First-principles data

Q: What does r²SCAN give for LiSiB in P63mc?
A: The calculated smallest direct band-gap energy Eg,dir is 1.65 eV.

Q: What does HSE give for stannite Ag2CdGeSe4 in I-42m?
A: The calculated smallest direct band-gap energy Eg,dir is 0.88 eV.

Task: estimate the HSE result for Sr5Bi2O2 in P4/mmm.
Answer: calculated smallest direct band-gap energy Eg,dir 1.19 eV

Q: What does HSE give for TeSe3O in P1?
A: The calculated smallest direct band-gap energy Eg,dir is 2.11 eV.

Q: What does HSE give for perovskite LuGaO3 in Pnma?
A: The calculated smallest direct band-gap energy Eg,dir is 5.74 eV and the calculated band-gap energy (incl. SOC) is 5.71 eV.

Q: What does HSE give for Cu2In2SeS3 in C2?
A: The calculated smallest direct band-gap energy Eg,dir is 1.09 eV.
When CuInS1.5Se0.5 (alloy, I-42d) is measured, the band gap is 1.3 eV (film, spray pyrolysis).

Q: What does HSE give for BaY2Te4 in Pnma?
A: The calculated smallest direct band-gap energy Eg,dir is 1.41 eV.

Task: estimate the r²SCAN result for ZnGa2S4 in P-42m.
Answer: calculated smallest direct band-gap energy Eg,dir 2.54 eV

Task: estimate the HSE result for SrFeSbO6 in P312.
Answer: calculated smallest direct band-gap energy Eg,dir 2.98 eV

Q: What does HSE give for Rb2Zn2O3 in P21/c?
A: The calculated smallest direct band-gap energy Eg,dir is 3.07 eV.

Task: estimate the HSE result for SrPrAl3O7 in Cmm2 (remark: 4f levels left out).
Answer: calculated smallest direct band-gap energy Eg,dir 6.23 eV

Q: What does HSE give for Y4In4O11 in P1?
A: The calculated smallest direct band-gap energy Eg,dir is 2.54 eV.